## BaO:Ca (rock salt, 2 Ca_Ba in 16 f.u.), one quasi-random cell, stress-free, space group Fmm2, pseudocubic axes a ≤ b ≤ c
PBEsol results
remark: the same calculation in PBEsol on the r2SCAN+rVV10 structure missed its lab check
optical permittivity along a: 4.30
optical permittivity along b: 4.30
optical permittivity along c: 4.26

## rutile-type TiO2 with 1 Y and 1 V substituted on the Ti sublattice per 16-formula-unit cell, most stable of the configurations tested, unstressed P1 structure, axes as in ideal rutile with a ≤ b
LDA results
remark: the same calculation in PBEsol on the r2SCAN+rVV10 structure missed its lab check; the rutile cell can't hold a distortion that may lower it
optical permittivity along a: 7.20
optical permittivity along b: 7.20
optical permittivity along c: 8.42

## BaO:Ca (rock salt, 1 Ca_Ba in 16 f.u.), sp. gr. R3m, zero applied stress, pseudo-cubic basis with c ≥ b ≥ a
PBEsol on r2SCAN+rVV10 geometries results
remark: this method missed its lab check
optical permittivity along a: 4.27
optical permittivity along b: 4.27
optical permittivity along c: 4.27

## B-doped anatase TiO2 with 1 B on the Ti sublattice and 1 H at interstitial sites per 16 f.u., most stable arrangement identified, P1 cell fully relaxed at 0 GPa, ideal anatase axis convention with a ≤ b
PBEsol on r2SCAN+rVV10 geometries results
remark: this method missed its lab check
optical permittivity along a: 6.59
optical permittivity along b: 6.45
optical permittivity along c: 5.94

## perovskite BaTiO3 with 1 Nb for Ti and 1 N for O in 8 formula units, lowest arrangement found, stress-free, space group Cm, pseudocubic axes a ≤ b ≤ c
PBEsol results
remark: the same calculation in PBEsol on the r2SCAN+rVV10 structure missed its lab check
optical permittivity along a: 6.08
optical permittivity along b: 6.08
optical permittivity along c: 6.02

## rutile TiO2 supercell (16 formula units) with 1 Y substituting for Ti and 1 Cl for O, lowest-energy arrangement identified, zero stress, space group Cm (No. 8), axes of the ideal rutile cell with a ≤ b
PBEsol results
remark: the same calculation in PBEsol on the r2SCAN+rVV10 structure missed its lab check; the rutile cell can't hold a distortion that may lower it
optical permittivity along a: 6.41
optical permittivity along b: 6.41
optical permittivity along c: 7.75

## Bi/K co-doped perovskite CaTiO3 (1 Bi_Ca + 1 K_Ca per 8 f.u.), most stable of the arrangements considered, mechanically free, symmetry Pm, pseudocubic a, b, c from shortest to longest
LDA results
remark: the same calculation in PBEsol on the r2SCAN+rVV10 structure missed its lab check; functionals give different space groups
optical permittivity along a: 6.29
optical permittivity along b: 6.05
optical permittivity along c: 5.84

## RP Ba5Sn4O13, I4/mmm, fully optimized at zero pressure, axes referred to the Ruddlesden-Popper aristotype, a ≤ b
PBEsol results
remark: the same calculation in PBEsol on the r2SCAN+rVV10 structure missed its lab check; its symmetry isn't settled
optical permittivity along a: 4.73
optical permittivity along b: 4.73
optical permittivity along c: 4.77

## (111) superlattice composed of the perovskites SrTiO3 and BaZrO3, repeated bilayers of 2 and 2 cation planes, free of stress, P1 symmetry, pseudocubic axes a, b, c from shortest to longest
PBEsol results
remark: the same calculation in PBEsol on the r2SCAN+rVV10 structure missed its lab check
optical permittivity along a: 5.49
optical permittivity along b: 5.53
optical permittivity along c: 5.55

## perovskite SrZrO3 with 1 Mg for Zr and 2 Ta for Zr in 8 formula units, lowest arrangement found, stress-free, space group P-1, pseudocubic axes a ≤ b ≤ c
LDA results
remark: the same calculation in PBEsol on the r2SCAN+rVV10 structure missed its lab check
optical permittivity along a: 4.63
optical permittivity along b: 4.61
optical permittivity along c: 4.64

## CaO:Mg (rock salt, 4 Mg_Ca in 16 f.u.), a single stress-free quasirandom cell with Cm symmetry, pseudocubic lattice constants a ≤ b ≤ c
PBEsol on r2SCAN+rVV10 geometries results
remark: this method missed its lab check
optical permittivity along a: 3.77
optical permittivity along b: 3.77
optical permittivity along c: 3.78

## 8-formula-unit perovskite BaTiO3 cell containing 1 Zn and 2 Nb in place of Ti atoms, most stable configuration found, fully relaxed, monoclinic Cm, pseudocubic a ≤ b ≤ c
PBEsol results
remark: the same calculation in PBEsol on the r2SCAN+rVV10 structure missed its lab check
optical permittivity along a: 5.73
optical permittivity along b: 5.66
optical permittivity along c: 5.66

## RP Sr4Hf3O10, P21/c film, (001) orientation, biaxial strain of -2%, a ≤ b along the ideal Ruddlesden-Popper axes
LDA results
remark: the same calculation in PBEsol on the r2SCAN+rVV10 structure missed its lab check; the Ruddlesden-Popper cell can't hold tilts that may lower it
optical permittivity along a: 4.30
optical permittivity along b: 4.30
optical permittivity along c: 4.36

## KTaO3 perovskite, (110) film at -2% biaxial strain, space group Cmmm, pseudocubic axes a ≤ b
LDA results
remark: the same calculation in PBEsol on the r2SCAN+rVV10 structure missed its lab check
optical permittivity along a: 5.48
optical permittivity along b: 5.48
optical permittivity along c: 5.41

## perovskite SrZrO3 with 1 In for Zr and 1 interstitial H in 8 formula units, lowest arrangement found, stress-free, space group P1, pseudocubic axes a ≤ b ≤ c
PBEsol on r2SCAN+rVV10 geometries results
remark: this method missed its lab check
optical permittivity along a: 4.58
optical permittivity along b: 4.58
optical permittivity along c: 4.51

## RP-phase Sr5Ti4O13 with 2 Ca_Sr per 2 f.u., lowest arrangement found, stress-free, space group Cc, the ideal Ruddlesden-Popper cell's axes a ≤ b
PBEsol results
remark: the same calculation in PBEsol on the r2SCAN+rVV10 structure missed its lab check
optical permittivity along a: 5.81
optical permittivity along b: 5.81
optical permittivity along c: 5.64

## perovskite CaTiO3 with 6 Ca replaced by Sr and 6 Ti by Hf in a supercell of 8 formula units, single quasirandom supercell with P1 symmetry at zero stress, pseudocubic axes a, b, c from shortest to longest
PBEsol on r2SCAN+rVV10 geometries results
remark: this method missed its lab check
optical permittivity along a: 4.77
optical permittivity along b: 4.76
optical permittivity along c: 4.69

## a (100) superlattice of anatase TiO2 and GeO2, 3 and 1 cation planes in turn, stress-free, space group Pmma, the ideal anatase cell's axes
PBEsol results
remark: the same calculation in PBEsol on the r2SCAN+rVV10 structure missed its lab check
optical permittivity along a: 6.09
optical permittivity along b: 6.08
optical permittivity along c: 5.77